Relaxed structures from a DFT study of the reaction O-H* + ZnEt2 → O-ZnEt* + C2H6 (first ligand exchange) on hydroxylated β-Ga2O3(010), with 5.8 terminal OH and 5.8 bridging OH per nm²

They can include metastable forms, forms that only their symmetry keeps from distorting, and reference structures, such as a clean host or a free molecule. Many lattices were held, and may come from another functional. Learned potentials proposed many of the starting structures, and made any amorphous part.

A slab (4 C, 48 Ga, 42 H, 88 O and 1 Zn atoms), relaxed in r2SCAN+rVV10 with the first 64 atoms held:
183
Lattice="11.595 0 0 -2.9132 11.8541 0 0 0 30" pbc="T T F"
H 0.086 2.013 6
H 5.876 2.017 6.003
H 3.481 5.823 6.08
H 9.279 5.826 6.08
H 0.776 6.104 6.14
H 6.575 6.106 6.142
H 3.143 9.469 6.338
H 8.938 9.467 6.337
O 2.661 6.245 6.366
O 8.458 6.245 6.366
O -0.102 5.953 6.536
O 5.697 5.956 6.538
O 8.56 10.249 6.75
O 2.764 10.25 6.752
O -0.211 1.915 6.909
O 5.583 1.913 6.912
H -0.789 7.461 7.334
H 5.008 7.463 7.335
H 4.661 0.448 7.402
H 10.461 0.448 7.402
H -1.98 11.414 7.382
H 3.818 11.414 7.382
H 4.384 3.201 7.571
H 10.173 3.206 7.567
Ga 0.117 4.928 8.009
Ga 5.914 4.929 8.009
Ga 2.827 6.977 7.999
Ga 8.624 6.977 8
O 1.466 0.061 8.066
O 7.262 0.062 8.067
O -1.32 7.886 8.054
O 4.476 7.888 8.054
O 1.3 11.826 8.138
O 7.098 11.827 8.137
O 1.547 3.789 8.156
O 7.344 3.789 8.156
O 4.306 3.982 8.152
O 10.102 3.982 8.155
O 1.374 8.075 8.206
O 7.172 8.075 8.206
Ga 1.709 9.922 8.244
Ga 7.506 9.922 8.244
Ga 1.116 1.959 8.26
Ga 6.912 1.959 8.261
Ga 2.921 4.041 9.534
Ga 8.717 4.042 9.535
Ga 4.236 1.048 9.644
Ga 10.034 1.049 9.644
O 2.686 2.036 9.598
O 8.483 2.036 9.598
O 0.06 5.902 9.586
O 5.857 5.903 9.587
O 2.857 5.961 9.554
O 8.654 5.961 9.554
Ga -0.03 7.827 9.558
Ga 5.768 7.827 9.558
O 0.17 9.834 9.603
O 5.967 9.835 9.604
Ga -1.381 10.825 9.586
Ga 4.416 10.825 9.586
O 2.834 9.941 9.747
O 8.632 9.941 9.747
O 0.026 1.931 9.768
O 5.823 1.93 9.769
O 4.504 7.891 11.049
O 1.546 3.846 11.138
O 7.346 3.852 11.14
O 4.151 3.969 11.053
O 9.95 3.973 11.057
Ga -0.033 4.839 11.076
Ga 5.761 4.838 11.076
Ga 2.899 7.003 11.082
Ga 8.694 6.998 11.086
O -1.295 7.885 11.05
O 1.325 8.011 11.147
O 7.125 8.014 11.147
O 4.278 0.045 11.194
O 10.072 0.047 11.196
Ga 1.327 1.87 11.228
Ga 7.127 1.874 11.221
Ga 1.547 9.988 11.22
Ga 7.355 9.989 11.222
O -1.4 11.813 11.165
O 4.397 11.818 11.158
Ga 2.987 4.039 12.577
Ga 8.788 4.044 12.58
O 0.048 5.9 12.586
O 5.85 5.905 12.579
O 2.82 5.958 12.606
O 8.614 5.963 12.618
Ga -0.129 7.819 12.584
Ga 5.671 7.822 12.583
Ga 4.356 1.062 12.742
Ga 10.151 1.059 12.747
O 5.965 1.943 12.745
O 2.774 2.053 12.673
O 8.571 2.06 12.672
O 0.098 9.8 12.665
O 5.895 9.803 12.668
Ga -1.474 10.815 12.73
Ga 4.319 10.81 12.71
O 0.173 1.925 12.759
O 2.71 9.928 12.757
O 8.51 9.935 12.761
O 4.303 3.997 14.014
O 10.088 3.993 14.03
O 4.381 7.856 14.042
Ga 0.083 4.883 14.107
Ga 5.885 4.9 14.105
O -1.406 7.85 14.052
O 1.65 3.908 14.177
O 7.442 3.908 14.198
Ga 2.804 6.944 14.166
Ga 8.598 6.965 14.172
O 1.252 7.941 14.188
O 7.036 7.953 14.184
O 4.276 0.03 14.27
O 10.065 0.028 14.277
Ga 1.423 1.898 14.277
Ga 7.207 1.907 14.255
Ga 1.455 9.955 14.253
Ga 7.243 9.952 14.254
O -1.433 11.825 14.292
O 4.36 11.838 14.252
Ga 3.227 3.998 15.543
Ga 9.009 3.995 15.558
O 0.116 5.933 15.639
O 5.926 5.964 15.626
Ga -0.278 7.838 15.567
Ga 5.48 7.851 15.571
O 0.062 9.691 15.614
O 0.035 1.992 15.662
O 5.836 1.967 15.683
O 8.578 2.147 15.669
O 2.79 2.169 15.668
O 2.866 5.877 15.71
O 8.665 5.894 15.714
O 5.837 9.699 15.652
Ga 4.223 1.022 15.841
Ga 10.04 1.026 15.844
O 2.767 9.907 15.776
O 8.539 9.865 15.755
Ga -1.403 10.779 15.834
Ga 4.4 10.831 15.81
H 5.681 2.803 16.188
H -0.024 2.76 16.263
H -0.339 5.453 16.373
H 5.491 5.464 16.363
H 3.408 6.4 16.397
H 9.191 6.402 16.404
H 2.22 10.277 16.509
H 8.015 10.274 16.485
O 4.616 4.036 16.84
O 10.328 4.03 16.916
H 7.409 0.953 17.038
O 4.408 7.453 17.038
O -1.331 7.501 17.062
O 7.46 0.02 17.303
O 10.305 -0.001 17.317
O 1.419 11.817 17.31
H 4.019 8.178 17.544
O -1.26 11.493 17.484
H -1.628 8.272 17.555
H 0.51 11.681 17.658
H 6.523 11.69 17.721
H 0.821 0.033 17.779
H 4.42 3.861 17.768
H 10.01 4.018 17.825
H 7.134 2.807 17.886
H 1.398 9.203 18.053
H 3.92 9.553 18.626
C 7.079 2.762 18.982
C 1.834 9.049 19.047
Zn 3 11.839 19.01
H 4.953 2.327 19.096
H 2.002 7.968 19.159
H 8.038 2.353 19.323
H 7.031 3.804 19.332
C 3.096 9.885 19.283
C 5.902 1.908 19.469
H 1.048 9.319 19.759
H 3.473 9.677 20.292
H 5.834 2 20.561

A slab (4 C, 48 Ga, 42 H, 88 O and 1 Zn atoms), relaxed in r2SCAN+rVV10 with the first 64 atoms held:
183
Lattice="11.595 0 0 -2.9132 11.8541 0 0 0 30" pbc="T T F"
H 0.086 2.013 6
H 5.876 2.017 6.003
H 3.481 5.823 6.08
H 9.279 5.826 6.08
H 0.776 6.104 6.14
H 6.575 6.106 6.142
H 3.143 9.469 6.338
H 8.938 9.467 6.337
O 2.661 6.245 6.365
O 8.458 6.245 6.366
O -0.102 5.953 6.536
O 5.697 5.956 6.537
O 2.764 10.25 6.752
O 8.56 10.249 6.75
O -0.211 1.915 6.909
O 5.583 1.913 6.912
H -0.789 7.461 7.335
H 5.008 7.463 7.335
H 4.661 0.448 7.402
H 10.461 0.448 7.402
H -1.98 11.414 7.382
H 3.818 11.414 7.382
H 4.384 3.201 7.571
H 10.173 3.206 7.567
Ga 0.117 4.928 8.009
Ga 5.914 4.929 8.009
Ga 2.827 6.977 7.999
Ga 8.624 6.977 8
O 1.466 0.061 8.066
O 7.263 0.061 8.067
O -1.32 7.886 8.054
O 4.477 7.888 8.054
O 1.3 11.826 8.139
O 7.098 11.827 8.137
O 1.547 3.789 8.156
O 7.344 3.789 8.156
O 4.306 3.982 8.152
O 10.102 3.982 8.155
O 1.374 8.075 8.207
O 7.172 8.075 8.207
Ga 1.709 9.922 8.244
Ga 7.506 9.922 8.243
Ga 1.116 1.959 8.26
Ga 6.912 1.959 8.261
Ga 2.921 4.041 9.534
Ga 8.717 4.042 9.535
Ga 4.236 1.048 9.645
Ga 10.034 1.049 9.644
O 2.686 2.036 9.598
O 8.483 2.036 9.598
O 0.06 5.902 9.586
O 5.857 5.903 9.587
O 2.857 5.961 9.554
O 8.654 5.961 9.555
Ga -0.029 7.827 9.558
Ga 5.768 7.827 9.558
O 0.17 9.835 9.603
O 5.967 9.835 9.604
Ga -1.381 10.825 9.586
Ga 4.416 10.825 9.586
O 2.834 9.941 9.747
O 8.632 9.941 9.747
O 0.026 1.931 9.768
O 5.823 1.93 9.769
O -1.292 7.887 11.049
O 4.504 7.891 11.045
O 1.546 3.848 11.142
O 7.342 3.85 11.139
O 4.153 3.968 11.055
O 9.947 3.974 11.058
Ga -0.034 4.84 11.08
Ga 5.761 4.842 11.081
Ga 2.898 7.004 11.074
Ga 8.697 7.001 11.082
O 1.326 8.013 11.145
O 7.126 8.013 11.146
O 4.278 0.047 11.195
O 10.073 0.049 11.195
Ga 1.325 1.871 11.229
Ga 7.123 1.875 11.225
Ga 1.549 9.988 11.219
Ga 7.353 9.992 11.222
O -1.402 11.815 11.164
O 4.394 11.818 11.16
Ga 2.99 4.036 12.58
Ga 8.783 4.046 12.583
O 0.049 5.9 12.59
O 5.842 5.903 12.592
O 2.822 5.957 12.594
O 8.613 5.965 12.609
Ga -0.13 7.82 12.585
Ga 5.674 7.822 12.574
Ga 4.35 1.057 12.745
Ga 10.153 1.066 12.744
O 2.771 2.053 12.673
O 8.568 2.058 12.667
O 0.096 9.807 12.661
O 5.9 9.803 12.66
Ga -1.476 10.818 12.728
Ga 4.323 10.807 12.712
O 0.174 1.93 12.763
O 5.96 1.939 12.762
O 2.71 9.93 12.757
O 8.509 9.936 12.763
O 4.294 3.978 14.026
O 10.083 3.999 14.034
O -1.416 7.861 14.045
O 4.384 7.878 14.029
Ga 0.077 4.891 14.119
Ga 5.873 4.883 14.119
Ga 2.8 6.979 14.125
O 1.639 3.902 14.198
O 7.44 3.911 14.177
Ga 8.599 6.959 14.163
O 1.235 7.951 14.168
O 7.04 7.955 14.19
Ga 1.443 9.951 14.247
O 4.288 0.029 14.278
O 10.072 0.04 14.274
Ga 1.425 1.894 14.284
Ga 7.214 1.905 14.252
Ga 7.249 9.968 14.256
O -1.425 11.826 14.289
O 4.374 11.828 14.258
Ga 5.508 7.854 15.541
Ga 3.197 4.009 15.552
Ga 8.994 4.004 15.563
O 2.827 5.908 15.647
O 0.1 5.956 15.644
O 5.887 5.955 15.636
Ga -0.309 7.847 15.575
O 0.054 9.693 15.625
O 5.84 9.712 15.631
O 0.05 1.965 15.691
O 2.828 2.159 15.655
O 8.575 2.161 15.655
O 8.639 5.893 15.704
Ga 10.023 1.039 15.841
O 5.894 1.982 15.774
O 2.751 9.86 15.777
O 8.534 9.905 15.777
Ga -1.399 10.803 15.846
Ga 4.385 10.812 15.811
Ga 4.254 1.023 15.85
H -0.031 2.757 16.261
H 5.397 5.466 16.349
H -0.348 5.459 16.374
H 3.331 6.397 16.351
H 9.156 6.417 16.398
H 6.472 1.631 16.487
H 2.195 10.275 16.483
H 7.994 10.319 16.496
O 10.355 4.033 16.886
O 4.308 4.299 17.034
O -1.419 7.511 17.033
O 4.426 7.553 17.038
H 4.846 3.538 17.283
H 3.873 8.296 17.304
O 1.54 11.828 17.321
O 4.394 11.83 17.322
O 7.288 11.841 17.307
H 6.978 4.314 17.478
H -1.79 8.281 17.476
O -1.2 11.545 17.476
H 1.829 7.557 17.586
H 0.654 11.689 17.709
H 6.423 11.731 17.733
H 0.92 0.157 17.768
H 10.057 4.055 17.801
H 3.543 11.74 17.782
H 6.835 6.593 18.513
C 7.045 4.448 18.568
H 1.967 5.286 18.64
C 1.808 7.439 18.68
H 8.115 4.425 18.827
Zn 4.41 5.923 18.794
H 6.602 3.554 19.023
C 6.363 5.742 19.026
H 0.752 7.497 18.97
C 2.479 6.132 19.124
H 2.302 8.323 19.104
H 6.587 5.893 20.09
H 2.297 5.996 20.197

A slab (2 C, 48 Ga, 36 H, 88 O and 1 Zn atoms), relaxed in r2SCAN+rVV10 with the first 64 atoms held:
175
Lattice="11.595 0 0 -2.9132 11.8541 0 0 0 30" pbc="T T F"
H 0.086 2.013 6
H 5.876 2.017 6.003
H 3.481 5.823 6.08
H 9.279 5.826 6.08
H 0.776 6.104 6.14
H 6.575 6.106 6.142
H 3.143 9.469 6.338
H 8.938 9.467 6.337
O 2.661 6.245 6.365
O 8.458 6.245 6.366
O -0.102 5.953 6.536
O 5.697 5.956 6.537
O 2.764 10.25 6.752
O 8.56 10.249 6.75
O -0.211 1.915 6.909
O 5.583 1.913 6.912
H -0.789 7.461 7.335
H 5.008 7.463 7.335
H 4.661 0.448 7.402
H 10.461 0.448 7.402
H -1.98 11.414 7.382
H 3.818 11.414 7.382
H 4.384 3.201 7.571
H 10.173 3.206 7.567
Ga 0.117 4.928 8.009
Ga 5.914 4.929 8.009
Ga 2.827 6.977 7.999
Ga 8.624 6.977 8
O 1.466 0.061 8.066
O 7.263 0.061 8.067
O -1.32 7.886 8.054
O 4.477 7.888 8.054
O 1.3 11.826 8.139
O 7.098 11.827 8.137
O 1.547 3.789 8.156
O 7.344 3.789 8.156
O 4.306 3.982 8.152
O 10.102 3.982 8.155
O 1.374 8.075 8.207
O 7.172 8.075 8.207
Ga 1.709 9.922 8.244
Ga 7.506 9.922 8.243
Ga 1.116 1.959 8.26
Ga 6.912 1.959 8.261
Ga 2.921 4.041 9.534
Ga 8.717 4.042 9.535
Ga 4.236 1.048 9.645
Ga 10.034 1.049 9.644
O 2.686 2.036 9.598
O 8.483 2.036 9.598
O 0.06 5.902 9.586
O 5.857 5.903 9.587
O 2.857 5.961 9.554
O 8.654 5.961 9.555
Ga -0.029 7.827 9.558
Ga 5.768 7.827 9.558
O 0.17 9.835 9.603
O 5.967 9.835 9.604
Ga -1.381 10.825 9.586
Ga 4.416 10.825 9.586
O 2.834 9.941 9.747
O 8.632 9.941 9.747
O 0.026 1.931 9.768
O 5.823 1.93 9.769
O -1.293 7.888 11.05
O 4.505 7.894 11.048
O 7.344 3.847 11.137
O 1.544 3.851 11.137
O 4.151 3.97 11.055
O 9.95 3.969 11.058
Ga -0.038 4.846 11.086
Ga 5.764 4.837 11.077
Ga 2.902 7.005 11.079
Ga 8.694 7 11.082
O 7.124 8.015 11.142
O 4.272 0.044 11.194
O 10.077 0.048 11.194
Ga 1.325 1.874 11.22
Ga 7.124 1.871 11.229
O 1.327 8.01 11.152
Ga 1.554 9.987 11.223
Ga 7.347 9.99 11.216
O -1.402 11.818 11.159
O 4.394 11.814 11.164
Ga 2.983 4.046 12.574
Ga 8.784 4.039 12.583
O 0.043 5.894 12.608
O 5.844 5.905 12.581
O 2.818 5.965 12.605
O 8.627 5.96 12.601
Ga -0.135 7.816 12.585
Ga 5.675 7.825 12.581
Ga 4.354 1.06 12.741
Ga 10.147 1.06 12.743
O 8.568 2.05 12.668
O 2.771 2.056 12.667
O 0.102 9.798 12.665
O 5.893 9.815 12.661
Ga -1.473 10.807 12.712
Ga 4.319 10.821 12.73
O 0.165 1.939 12.756
O 5.97 1.917 12.759
O 2.709 9.937 12.767
O 8.506 9.936 12.754
O 10.086 3.946 14.045
O 4.292 3.997 14.021
O 4.382 7.864 14.042
Ga 0.062 4.858 14.127
Ga 5.88 4.896 14.105
O -1.406 7.875 14.057
Ga 1.419 1.9 14.243
O 1.65 3.914 14.17
O 7.414 3.88 14.16
Ga 2.807 6.957 14.157
Ga 8.599 6.962 14.163
O 1.246 7.943 14.204
O 7.027 7.955 14.159
Ga 7.238 9.96 14.241
O 4.271 0.039 14.275
O 10.082 0.045 14.285
Ga 7.22 1.896 14.283
Ga 1.448 9.966 14.258
O -1.427 11.825 14.262
O 4.375 11.829 14.294
Ga 3.202 4.001 15.536
Ga 8.945 4.064 15.541
O 5.892 5.947 15.639
O 8.645 5.914 15.631
Ga -0.268 7.835 15.551
Ga 5.508 7.848 15.555
O 0.049 9.709 15.629
O 5.857 9.701 15.628
O 0.089 2.023 15.739
O 5.839 1.959 15.693
O 2.769 2.162 15.664
O 8.614 2.197 15.673
O 0.074 5.912 15.661
O 2.843 5.893 15.707
O 8.551 9.835 15.741
Ga 4.215 1.033 15.842
Ga 10.048 1.064 15.843
O 2.741 9.907 15.78
Ga -1.42 10.793 15.806
Ga 4.403 10.806 15.848
H 5.763 2.751 16.26
H -0.417 5.477 16.392
H 5.434 5.46 16.367
H 3.38 6.41 16.387
H 0.651 1.746 16.486
H 8.008 10.179 16.484
H 2.2 10.316 16.498
O 4.533 4.035 16.893
O 4.422 7.516 17.037
O 9.847 4.442 17.197
O -1.083 7.622 17.227
O 10.263 0.052 17.336
O 1.473 11.85 17.32
O -1.404 11.738 17.36
Zn 8.857 6.381 17.517
H 4.058 8.296 17.467
O 4.594 11.546 17.483
H -2.297 11.738 17.746
H 0.6 11.728 17.726
H 6.466 11.741 17.719
H 6.711 0.161 17.763
H 9.977 3.736 17.839
H 4.236 4.03 17.808
H -1.115 8.423 17.76
H 6.942 8.816 18.049
H 6.734 6.455 18.903
C 7.698 6.973 18.971
C 7.461 8.489 18.958
H 8.398 9.058 19.008
H 6.846 8.823 19.803
H 8.135 6.672 19.93

A slab (2 C, 48 Ga, 36 H, 88 O and 1 Zn atoms), relaxed in r2SCAN+rVV10 with the first 64 atoms held:
175
Lattice="11.595 0 0 -2.9132 11.8541 0 0 0 30" pbc="T T F"
H 0.086 2.013 6
H 5.876 2.017 6.003
H 3.481 5.823 6.08
H 9.279 5.826 6.08
H 0.776 6.104 6.14
H 6.575 6.106 6.142
H 3.143 9.469 6.338
H 8.938 9.467 6.337
O 2.661 6.245 6.365
O 8.458 6.245 6.366
O -0.102 5.953 6.536
O 5.697 5.956 6.537
O 2.764 10.25 6.752
O 8.56 10.249 6.75
O -0.211 1.915 6.909
O 5.583 1.913 6.912
H -0.789 7.461 7.335
H 5.008 7.463 7.335
H 4.661 0.448 7.402
H 10.461 0.448 7.402
H -1.98 11.414 7.382
H 3.818 11.414 7.382
H 4.384 3.201 7.571
H 10.173 3.206 7.567
Ga 0.117 4.928 8.009
Ga 5.914 4.929 8.009
Ga 2.827 6.977 7.999
Ga 8.624 6.977 8
O 1.466 0.061 8.066
O 7.263 0.061 8.067
O -1.32 7.886 8.054
O 4.477 7.888 8.054
O 1.3 11.826 8.139
O 7.098 11.827 8.137
O 1.547 3.789 8.156
O 7.344 3.789 8.156
O 4.306 3.982 8.152
O 10.102 3.982 8.155
O 1.374 8.075 8.207
O 7.172 8.075 8.207
Ga 1.709 9.922 8.244
Ga 7.506 9.922 8.243
Ga 1.116 1.959 8.26
Ga 6.912 1.959 8.261
Ga 2.921 4.041 9.534
Ga 8.717 4.042 9.535
Ga 4.236 1.048 9.645
Ga 10.034 1.049 9.644
O 2.686 2.036 9.598
O 8.483 2.036 9.598
O 0.06 5.902 9.586
O 5.857 5.903 9.587
O 2.857 5.961 9.554
O 8.654 5.961 9.555
Ga -0.029 7.827 9.558
Ga 5.768 7.827 9.558
O 0.17 9.835 9.603
O 5.967 9.835 9.604
Ga -1.381 10.825 9.586
Ga 4.416 10.825 9.586
O 2.834 9.941 9.747
O 8.632 9.941 9.747
O 0.026 1.931 9.768
O 5.823 1.93 9.769
O -1.294 7.89 11.045
O 4.504 7.89 11.049
O 1.547 3.85 11.146
O 7.342 3.848 11.137
O 4.152 3.971 11.059
O 9.946 3.969 11.058
Ga -0.037 4.836 11.077
Ga 5.763 4.847 11.089
Ga 2.899 7.001 11.077
Ga 8.696 7.004 11.079
O 1.326 8.012 11.143
O 7.125 8.014 11.142
O 4.275 0.047 11.194
O 10.073 0.05 11.195
Ga 1.324 1.875 11.23
Ga 7.123 1.873 11.223
Ga 1.548 9.989 11.214
Ga 7.35 9.992 11.221
O -1.4 11.819 11.161
O 4.392 11.817 11.16
Ga 2.998 4.041 12.587
Ga 8.775 4.042 12.579
O 0.044 5.9 12.585
O 5.832 5.897 12.601
O 2.822 5.963 12.606
O 8.616 5.961 12.601
Ga -0.132 7.821 12.577
Ga 5.678 7.817 12.578
Ga 4.347 1.062 12.74
Ga 10.152 1.058 12.748
O 8.567 2.049 12.67
O 2.769 2.059 12.675
O 0.093 9.81 12.658
O 5.899 9.806 12.657
Ga -1.478 10.823 12.725
Ga 4.321 10.805 12.713
O 0.172 1.928 12.767
O 5.961 1.933 12.759
O 2.706 9.928 12.752
O 8.508 9.948 12.76
O 10.079 3.995 14.032
O -1.421 7.858 14.035
O 4.387 7.906 14.046
O 4.281 3.98 14.056
Ga 0.068 4.893 14.112
Ga 2.809 7.006 14.126
Ga 7.214 1.894 14.247
O 1.63 3.909 14.209
O 7.441 3.907 14.17
Ga 5.867 4.899 14.162
Ga 8.592 6.955 14.151
O 1.226 7.951 14.161
O 7.058 7.973 14.152
Ga 1.436 9.959 14.237
O 4.286 0.035 14.274
O 10.066 0.034 14.283
Ga 1.419 1.895 14.288
Ga 7.245 9.962 14.256
O -1.429 11.828 14.29
O 4.372 11.811 14.27
Ga 8.972 4.003 15.544
Ga 5.548 7.793 15.533
Ga 3.161 4.025 15.556
O 5.867 5.943 15.63
O 0.095 5.95 15.642
Ga -0.304 7.85 15.55
O 0.055 9.7 15.62
O 5.845 9.665 15.649
O 0.033 1.968 15.695
O 5.882 2.009 15.738
O 2.813 2.158 15.657
O 8.559 2.157 15.667
O 2.834 5.947 15.658
O 8.64 5.904 15.705
O 2.744 9.831 15.749
Ga 4.256 1.04 15.836
Ga 10.006 1.035 15.85
O 8.538 9.9 15.78
Ga -1.4 10.806 15.844
Ga 4.385 10.766 15.81
H -0.043 2.756 16.267
H -0.376 5.46 16.362
H 3.325 6.387 16.386
H 9.183 6.414 16.383
H 6.446 1.748 16.49
H 2.199 10.21 16.474
H 7.995 10.312 16.497
O 10.303 4.048 16.901
O -1.369 7.524 17.044
O 4.002 4.24 17.224
O 4.654 7.417 17.191
O 4.455 0.028 17.332
O 7.277 11.836 17.314
H -1.769 8.303 17.446
O 4.406 11.732 17.352
Zn 5.643 5.477 17.513
O -1.209 11.543 17.48
H 0.652 11.726 17.705
H 6.407 11.713 17.728
H 0.901 0.141 17.768
H 4.005 3.454 17.78
H 9.988 4.104 17.809
H 4.501 8.127 17.822
H 3.52 11.734 17.75
H 8.475 6.417 18.603
H 7.384 4.13 18.759
C 6.819 5.041 19.01
C 7.784 6.16 19.413
H 7.25 7.079 19.673
H 6.195 4.757 19.866
H 8.398 5.891 20.282

A slab (2 C, 48 Ga, 36 H, 88 O and 1 Zn atoms), relaxed in r2SCAN+rVV10 with the first 64 atoms held:
175
Lattice="11.595 0 0 -2.9132 11.8541 0 0 0 30" pbc="T T F"
H 0.086 2.013 6
H 5.876 2.017 6.003
H 3.481 5.823 6.08
H 9.279 5.826 6.08
H 0.776 6.104 6.14
H 6.575 6.106 6.142
H 3.143 9.469 6.338
H 8.938 9.467 6.337
O 2.661 6.245 6.365
O 8.458 6.245 6.366
O -0.102 5.953 6.536
O 5.697 5.956 6.537
O 2.764 10.25 6.752
O 8.56 10.249 6.75
O -0.211 1.915 6.909
O 5.583 1.913 6.912
H -0.789 7.461 7.335
H 5.008 7.463 7.335
H 4.661 0.448 7.402
H 10.461 0.448 7.402
H -1.98 11.414 7.382
H 3.818 11.414 7.382
H 4.384 3.201 7.571
H 10.173 3.206 7.567
Ga 0.117 4.928 8.009
Ga 5.914 4.929 8.009
Ga 2.827 6.977 7.999
Ga 8.624 6.977 8
O 1.466 0.061 8.066
O 7.263 0.061 8.067
O -1.32 7.886 8.054
O 4.477 7.888 8.054
O 1.3 11.826 8.139
O 7.098 11.827 8.137
O 1.547 3.789 8.156
O 7.344 3.789 8.156
O 4.306 3.982 8.152
O 10.102 3.982 8.155
O 1.374 8.075 8.207
O 7.172 8.075 8.207
Ga 1.709 9.922 8.244
Ga 7.506 9.922 8.243
Ga 1.116 1.959 8.26
Ga 6.912 1.959 8.261
Ga 2.921 4.041 9.534
Ga 8.717 4.042 9.535
Ga 4.236 1.048 9.645
Ga 10.034 1.049 9.644
O 2.686 2.036 9.598
O 8.483 2.036 9.598
O 0.06 5.902 9.586
O 5.857 5.903 9.587
O 2.857 5.961 9.554
O 8.654 5.961 9.555
Ga -0.029 7.827 9.558
Ga 5.768 7.827 9.558
O 0.17 9.835 9.603
O 5.967 9.835 9.604
Ga -1.381 10.825 9.586
Ga 4.416 10.825 9.586
O 2.834 9.941 9.747
O 8.632 9.941 9.747
O 0.026 1.931 9.768
O 5.823 1.93 9.769
O -1.293 7.888 11.05
O 4.505 7.894 11.048
O 7.344 3.847 11.137
O 1.544 3.851 11.137
O 4.152 3.97 11.054
O 9.95 3.97 11.057
Ga -0.037 4.846 11.085
Ga 5.764 4.838 11.077
Ga 2.901 7.005 11.078
Ga 8.694 7 11.083
O 7.124 8.015 11.143
O 4.273 0.043 11.194
O 10.076 0.047 11.193
Ga 1.326 1.874 11.22
Ga 7.124 1.871 11.23
O 1.327 8.012 11.152
Ga 1.555 9.987 11.224
Ga 7.348 9.99 11.216
O -1.402 11.817 11.159
O 4.394 11.813 11.164
Ga 2.985 4.045 12.573
Ga 8.784 4.04 12.582
O 0.042 5.898 12.605
O 5.843 5.905 12.582
O 2.817 5.963 12.601
O 8.626 5.961 12.602
Ga -0.136 7.818 12.585
Ga 5.675 7.824 12.58
Ga 4.355 1.058 12.742
Ga 10.146 1.059 12.742
O 2.772 2.055 12.667
O 8.568 2.051 12.668
O 0.102 9.798 12.667
O 5.893 9.814 12.662
Ga -1.474 10.806 12.711
Ga 4.319 10.822 12.73
O 0.165 1.936 12.755
O 5.97 1.917 12.76
O 2.709 9.938 12.77
O 8.505 9.936 12.755
O 10.089 3.948 14.038
O 4.292 3.999 14.022
O 4.379 7.863 14.036
Ga 0.063 4.863 14.125
Ga 5.88 4.898 14.109
O -1.41 7.875 14.058
Ga 1.419 1.899 14.241
O 1.648 3.913 14.168
O 7.415 3.883 14.161
Ga 2.804 6.954 14.154
Ga 8.596 6.956 14.17
O 1.246 7.946 14.204
O 7.026 7.954 14.162
Ga 7.236 9.958 14.242
O 4.272 0.038 14.278
O 10.079 0.044 14.284
Ga 7.22 1.9 14.283
Ga 1.449 9.964 14.264
O -1.424 11.823 14.261
O 4.374 11.832 14.292
Ga 3.196 4.003 15.534
Ga 8.956 4.064 15.54
Ga -0.273 7.832 15.549
O 5.892 5.949 15.646
O 8.65 5.912 15.642
Ga 5.5 7.848 15.554
O 0.046 9.703 15.635
O 5.853 9.698 15.63
O 0.093 2.017 15.738
O 5.842 1.96 15.697
O 2.768 2.163 15.66
O 8.616 2.2 15.673
O 0.077 5.918 15.659
O 2.84 5.893 15.703
Ga 4.215 1.038 15.843
Ga 10.048 1.066 15.84
O 8.542 9.848 15.751
O 2.741 9.915 15.795
Ga -1.42 10.793 15.805
Ga 4.406 10.813 15.848
H 5.768 2.752 16.265
H -0.408 5.46 16.385
H 5.426 5.457 16.367
H 3.385 6.417 16.378
H 0.657 1.732 16.482
H 7.996 10.228 16.476
H 2.199 10.344 16.504
O 4.526 4.036 16.89
O 4.387 7.523 17.022
O 9.935 4.42 17.154
O -1.115 7.628 17.224
O 10.265 0.045 17.329
O 1.474 11.846 17.314
H 3.938 8.304 17.363
O -1.398 11.747 17.355
Zn 8.906 6.36 17.541
O 4.61 11.57 17.474
H 6.746 0.221 17.742
H -2.288 11.745 17.747
H 0.6 11.727 17.723
H 6.465 11.743 17.709
H 10.083 3.709 17.785
H 4.241 4.067 17.808
H -1.118 8.42 17.771
H 6.622 4.554 18.402
H 6.822 7.075 18.775
C 7.642 6.389 19.023
C 7.078 4.991 19.298
H 7.857 4.293 19.621
H 8.111 6.788 19.93
H 6.309 4.996 20.081
